DFT results

gas-phase dissociative ionization e⁻ + AlMe2(NH3) → AlMe(NH3)⁺ + CH3 + 2 e⁻ by ωB97M-V//ωB97X-D3(BJ) (remark: not checked against measurements) → E_th (thermochemical, 0 K) 8.49 eV
gas-phase dissociative electron attachment e⁻ + Zr(MeCp)2Me → Zr(MeCp)2 + CH3⁻ by ωB97M-V//ωB97X-D3(BJ) (remark: not checked against measurements) → E_th (thermochemical, 0 K) 2.97 eV
the gas-phase dissociative electron attachment e⁻ + GeCl → Ge⁻ + Cl by ωB97M-V//ωB97X-D3(BJ) (remark: not checked against measurements) → E_th (thermochemical, 0 K) 2.91 eV
gas-phase dissociative ionization e⁻ + AcOnBu → CH3CH2CH2CH2O⁺ (rearranged) + CH3CO + 2 e⁻, parent molecule: butyl acetate by PBE0-D3(BJ)//ωB97X-D3(BJ) → E_th (thermochemical, 0 K) 10.22 eV
gas-phase DEA reaction SiBr3 + e⁻ → SiBr2 + Br⁻ by B2GP-PLYP-D3(BJ)//ωB97X-D3(BJ) (remark: not checked against measurements) → E_th (thermochemical, 0 K) -1.03 eV
dissociative electron capture by gaseous SiOCl(OH) to give SiCl(OH)⁻ and atomic oxygen by CCSD(T)//ωB97X-D3(BJ) (remark: not checked against measurements) → E_th (thermochemical, 0 K) 5.13 eV
gas-phase dissociative electron attachment e⁻ + GaMe2(OH) → GaMe(OH)⁻ + CH3 by r2SCAN-D4//ωB97X-D3(BJ) (remark: not checked against measurements) → E_th (thermochemical, 0 K) 1.67 eV
dissociative electron capture by gaseous MoOS to give MoO⁻ and atomic sulfur by ωB97M-V//ωB97X-D3(BJ) (remark: not checked against measurements; a ground state's spin is unsure) → E_th (thermochemical, 0 K) 3.46 eV
reaction GeCl3(OH)(g) + e⁻ → GeCl3⁺(g) + OH⁻(g) + e⁻ by CCSD(T)//ωB97X-D3(BJ) (remark: not checked against measurements) → E_th (thermochemical, 0 K) 10.94 eV
e + AsFCl → Cl + AsF+ + 2e (dissociative ionization, gas phase) by B2GP-PLYP-D3(BJ)//ωB97X-D3(BJ) (remark: not checked against measurements) → E_th (thermochemical, 0 K) 12.53 eV
dissociative (e,2e) ionization of gas-phase Si(SiH3) to Si⁺ and neutral SiH3 by ωB97M-V//ωB97X-D3(BJ) (remark: not checked against measurements) → E_th (thermochemical, 0 K) 10.43 eV
gas-phase dissociative ionization e⁻ + Hf(OMe)4(OH2) → Hf(OMe)4 + H2O⁺ + 2 e⁻ by r2SCAN-D4//ωB97X-D3(BJ) (remark: not checked against measurements) → E_th (thermochemical, 0 K) 12.81 eV